At the DFT (r2SCAN) level, a neutral vacant Zr site in Pd<sub>2</sub>ZrGa [Fm-3m] (Zr-rich) (remark: Another defect let the crystal relax to a form that is 8 meV per atom lower, so the crystal may be unstable, though in a metal so small a gain may come from the sampling of k-points) shows a defect formation enthalpy ΔH<sub>f</sub> of 1.46 eV. At the DFT (r2SCAN) level, a neutral vacant Ce site in Ce<sub>3</sub>In [Pm-3m] (Ce-rich) shows a defect formation enthalpy ΔH<sub>f</sub> of 1.49 eV. At the DFT (r2SCAN) level, a neutral vacant Rh site in Nb<sub>2</sub>Rh<sub>4</sub>Zn<sub>3</sub> [C2/m] (site 4i at 0.34 0 0.11, Rh-rich) shows a defect formation enthalpy ΔH<sub>f</sub> of 2.28 eV. According to DFT (r2SCAN), a neutral vacant Se site in orthorhombic BaCu<sub>2</sub>Se<sub>2</sub> (site 4c at 0.34 0.25 0.46, Se-rich) (remark: ends as Cu on Se's site beside a vacancy of Cu) has a defect formation enthalpy ΔH<sub>f</sub> of 3.10 eV. At the DFT (r2SCAN) level, a neutral vacant As site in VRhAs [Pnma] (As-rich) (remark: ends as Rh on As's site beside a vacancy of Rh) shows a defect formation enthalpy ΔH<sub>f</sub> of 3.37 eV. At the DFT (r2SCAN) level, a neutral vacant Mg site in magnesium boronitride [P6<sub>3</sub>/mmc] (site 4f at 1/3 2/3 0.12, Mg-rich) shows a defect formation enthalpy ΔH<sub>f</sub> of 5.12 eV. According to DFT (r2SCAN), a neutral vacant Cr site in Ag<sub>2</sub>Cr<sub>2</sub>TiSe<sub>6</sub> [P-31m] (Cr-rich) has a defect formation enthalpy ΔH<sub>f</sub> of 2.83 eV. According to DFT (r2SCAN), a neutral vacant N site in Ti<sub>2</sub>CN [P4/mmm] (N-rich) has a defect formation enthalpy ΔH<sub>f</sub> of 3.05 eV. At the r2SCAN+rVV10 level, a neutral In vacancy in In2TeS4 [I4/m] (In-rich) shows a defect formation enthalpy ΔH<sub>f</sub> of 3.91 eV. At the DFT (r2SCAN) level, a neutral vacant Cu site in CuAu-ordered copper indium disulfide (Cu-rich) shows a defect formation enthalpy ΔH<sub>f</sub> of 0.65 eV. At the DFT (r2SCAN) level, a neutral Ti vacancy in Ti5Mn4Au [P4/mmm] (site 2g at 0 0 0.38, Ti-rich) (remark: ends as Mn on Ti's site beside a vacancy of Mn) shows a defect formation enthalpy ΔH<sub>f</sub> of 1.85 eV. According to DFT (r2SCAN), a neutral vacant Nd site in BaNd<sub>2</sub>O<sub>4</sub> [Pnma] (site 4c at 0.08 0.25 0.39, Nd-rich) has a defect formation enthalpy ΔH<sub>f</sub> of 11.84 eV. At the DFT (r2SCAN) level, a neutral vacant O site in barium zinc oxide [P3<sub>1</sub>21] (O-rich) shows a defect formation enthalpy ΔH<sub>f</sub> of 4.67 eV. At the DFT (r2SCAN) level, a neutral vacant B site in triclinic dimagnesium diborate (site 2i at 0.16 0.12 0.83, B-rich) shows a defect formation enthalpy ΔH<sub>f</sub> of 9.31 eV. According to DFT (r2SCAN), a neutral Mg vacancy in Mg3V2O8 [Cmce] (site 4a at 0 0 0, Mg-rich) has a defect formation enthalpy ΔH<sub>f</sub> of 9.25 eV. According to r2SCAN+rVV10, a neutral vacant S site in Sb<sub>16</sub>Se<sub>21</sub>S<sub>3</sub> [P-1] (site 2i at 0.12 0.81 0.3, S-rich) has a defect formation enthalpy ΔH<sub>f</sub> of 1.60 eV. According to r2SCAN+U, a neutral vacant C site in kutnohorite CaMn(CO<sub>3</sub>)<sub>2</sub> (C-rich) has a defect formation enthalpy ΔH<sub>f</sub> of 6.63 eV. At the r2SCAN+rVV10 level, a neutral vacant Pb site in Pb<sub>4</sub>(CO<sub>3</sub>)Cl<sub>6</sub>·H<sub>2</sub>O [P2<sub>1</sub>/m] (site 2e at 0.25 0.25 0.99, Pb-rich) shows a defect formation enthalpy ΔH<sub>f</sub> of 5.10 eV. At the DFT (r2SCAN) level, a neutral vacant Mo site in double perovskite Ba<sub>2</sub>MgMoO<sub>6</sub> (Mo-rich) shows a defect formation enthalpy ΔH<sub>f</sub> of 15.38 eV. At the DFT (r2SCAN) level, a neutral P vacancy in NbP [I41md] (P-rich) shows a defect formation enthalpy ΔH<sub>f</sub> of 4.38 eV. At the DFT (r2SCAN) level, a neutral vacant O site in Cu<sub>3</sub>Mg<sub>2</sub>SbO<sub>6</sub> [R-3c] (O-rich) shows a defect formation enthalpy ΔH<sub>f</sub> of 4.23 eV. At the DFT (r2SCAN) level, a neutral V vacancy in V4CP2 [P-62m] (site 6k at 0.21 0.76 0.5, V-rich) shows a defect formation enthalpy ΔH<sub>f</sub> of 2.39 eV. At the DFT (r2SCAN) level, a neutral V vacancy in AlV3O9 [C2/c] (site 4e at 0 0.49 0.25, V-rich) shows a defect formation enthalpy ΔH<sub>f</sub> of 11.72 eV. At the DFT (r2SCAN) level, a neutral vacant C site in La<sub>6</sub>Cu<sub>2</sub>C [P2<sub>1</sub>/c] (C-rich) shows a defect formation enthalpy ΔH<sub>f</sub> of 0.60 eV. According to DFT (r2SCAN), a neutral vacant In site in L12 ScIn<sub>3</sub> (In-rich) has a defect formation enthalpy ΔH<sub>f</sub> of 0.42 eV. According to DFT (r2SCAN), a neutral vacant O site in calcium monoaluminate [P6<sub>3</sub>] (site 6c at 0.12 0.38 0.51, O-rich) has a defect formation enthalpy ΔH<sub>f</sub> of 6.46 eV. According to DFT (r2SCAN), a neutral vacant Pt site in LaPtGa [Pnma] (Pt-rich) has a defect formation enthalpy ΔH<sub>f</sub> of 2.87 eV. At the DFT (r2SCAN) level, a neutral vacant Se site in wurtz-stannite Cu<sub>2</sub>MnSiSe<sub>4</sub> (site 2a at 0 0.65 0.62, Se-rich) shows a defect formation enthalpy ΔH<sub>f</sub> of 2.89 eV. According to r2SCAN+rVV10, a neutral vacant Bi site in AgBi<sub>6</sub>S<sub>9</sub> [C2/m] (site 4i at 0.35 0 0.43, Bi-rich) has a defect formation enthalpy ΔH<sub>f</sub> of -0.85 eV. At the DFT (r2SCAN) level, a neutral vacant Zn site in zinkosite (anhydrous zinc sulfate) (Zn-rich) shows a defect formation enthalpy ΔH<sub>f</sub> of 6.92 eV. At the r2SCAN+rVV10 level, a neutral vacant Ca site in Ca<sub>2</sub>PdGa [R3m] (site 3a at 0 0 0, Ca-rich) shows a defect formation enthalpy ΔH<sub>f</sub> of 2.05 eV. At the DFT (r2SCAN) level, a neutral vacant Ca site in K2NiF4-type dicalcium germanate (Ca-rich) (remark: Another defect let the crystal relax to a form that is 4 meV per atom lower, so the crystal is unstable at 0 K) shows a defect formation enthalpy ΔH<sub>f</sub> of 9.07 eV.